DFT results

compound; space group; method; magnetic moment per atom [μ_B/atom]
GaNH2; P3m1; r²SCAN+D4; 0.00